DFT results

r2SCAN meta-GGA run on monoclinic CuRuO3 (#5) finished: enthalpy of formation = -0.90 eV per atom
DFT (PBE) run on rhombohedral BaYbTe2 (#166) finished: enthalpy of formation = -1.65 eV per atom
r2SCAN meta-GGA run on hexagonal Ac2PtSi3 (#191) finished: enthalpy of formation = -1.02 eV per atom
r2SCAN+rVV10 run on tetragonal LiOH·2H2O (#99) finished: enthalpy of formation = -1.20 eV per atom
r2SCAN meta-GGA run on hexagonal GdPtSb (#186) finished: enthalpy of formation = -1.21 eV per atom
r2SCAN+rVV10 run on rhombohedral Sr2BN2(N3) (#166) finished: enthalpy of formation = -0.84 eV per atom
r2SCAN+rVV10 run on stannite-type copper zinc silicon selenide finished: enthalpy of formation = -0.47 eV per atom
r2SCANh run on monoclinic LuThTaO6 (#8) finished: enthalpy of formation = -3.58 eV per atom
HSE06 hybrid DFT run on orthorhombic boron oxide (#43) finished: enthalpy of formation = -2.46 eV per atom; vs lab value: B2O3 (phase not stated): formation enthalpy -1272.8 kJ/mol (298 K, crystalline)
r2SCAN meta-GGA run on monoclinic Mg4NiSiH4 (#12) finished: enthalpy of formation = -0.25 eV per atom
r2SCAN+rVV10 run on tetragonal NaAlGeSe4 (#82) finished: enthalpy of formation = -0.82 eV per atom
r2SCAN meta-GGA run on K2LaIrO6 (Fm-3m) finished: enthalpy of formation = -1.83 eV per atom
HSE06 hybrid DFT run on hexagonal Ba3AsN (#176) finished: enthalpy of formation = -0.87 eV per atom
r2SCAN meta-GGA run on UPd2Al3 (P6/mmm) finished: enthalpy of formation = -0.71 eV per atom
r2SCAN meta-GGA run on cubic Ca2ReH6 (#225) finished: enthalpy of formation = -0.47 eV per atom
r2SCAN+rVV10 run on NaNi3AlO8 (P-3m1) finished: enthalpy of formation = -1.53 eV per atom
r2SCAN+U run on hexagonal CsTlV2F6 (#187) finished: enthalpy of formation = -2.76 eV per atom
DFT (PBE) run on RbLiTeO3 (R3) finished: enthalpy of formation = -1.52 eV per atom
r2SCAN meta-GGA run on tetragonal NiAlSi (#129), no spin finished: enthalpy of formation = -0.48 eV per atom
r2SCAN meta-GGA run on tetragonal Rb4Pb4Sn5 (#107) finished: enthalpy of formation = -0.27 eV per atom
DFT (PBEsol) run on PmPd6Bi (Fm-3m) finished: enthalpy of formation = -0.50 eV per atom
r2SCAN+rVV10 run on CsCd3AuTe4 (I-4m2) finished: enthalpy of formation = -0.53 eV per atom
r2SCAN meta-GGA run on cubic Pb2AlOsO6 (#225) finished: enthalpy of formation = -1.68 eV per atom
r2SCAN meta-GGA run on rhombohedral Ce2Mn2Co15 (#166) finished: enthalpy of formation = -0.07 eV per atom
r2SCAN+U+rVV10 run on monoclinic CrCl2·2H2O (#12) finished: enthalpy of formation = -1.21 eV per atom; vs lab value: CrCl2(H2O)2 (phase not stated): formation enthalpy -237.1 kcal/mol, or -1.142 eV/atom (298 K, light green form)
r2SCAN meta-GGA run on Cr2SiB2 (P63/mmc) finished: enthalpy of formation = -0.28 eV per atom
r2SCAN+rVV10 run on tetragonal ThIrI (#129) finished: enthalpy of formation = -1.07 eV per atom
r2SCAN meta-GGA run on orthorhombic ReRuSiP (#26) finished: enthalpy of formation = -0.45 eV per atom
r2SCAN meta-GGA run on Na2H(BH4) (Pc) finished: enthalpy of formation = -0.33 eV per atom
r2SCAN meta-GGA run on monoclinic MgI2O8 (#15) finished: enthalpy of formation = -0.62 eV per atom
r2SCAN+rVV10 run on SbSeI (C2/m) finished: enthalpy of formation = -0.36 eV per atom; vs lab value: SbSeI (Pnma): formation enthalpy -22.3 kcal/mol (vapour pressure measurement)
r2SCAN+U run on monoclinic Li2Mn3Fe2O10 (#8) finished: enthalpy of formation = -1.89 eV per atom